Computed values

Crystal & System & Functional & Remark & ¹⁷O quadrupolar coupling constant C_Q [MHz] \\
\hline
low-density non-crystalline InGaZnO$_4$ (mass density 4.75 g/cm³) & O atom (bonded to 1 In, 1 Ga and 2 Zn; 3.79 Å from the defect) at interstitial H (charge +1; as a hydroxyl; nearest metals In at 2.6 Å, In at 2.6 Å, In at 3.0 Å, Ga at 3.0 Å and Zn at 3.3 Å) & HSE06 on r²SCAN geometries & such values missed their lab check; a learned potential made the glass & 3.02 \\